Simulation summary

hexagonal In3AlO6 (indium aluminum oxide) [P-6m2], uniaxial strain ε = +0.8% along [11-20] by r2SCAN → E(ε) − E(0) 0.328 meV per atom, uniaxial stress σ (positive in tension) 1.238 GPa
monoclinic Cu2B2S3Se [C2], -1% (001) biaxial strain by r2SCAN → E(ε) − E(0) 1.983 meV per atom, mean in-plane stress (negative in compression) -2.178 GPa
Ru, uniaxial strain ε = +2% along [1-100] by PET-MAD-S 1.6 (machine-learned potential) → E(ε) − E(0) 6.423 meV per atom, uniaxial stress σ (positive in tension) 7.686 GPa
triclinic SiGeO4 [P1], +1% (100) biaxial strain by MACE-MPA-0 (machine-learned potential) → E(ε) − E(0) 0.696 meV per atom, mean in-plane stress (negative in compression) 0.769 GPa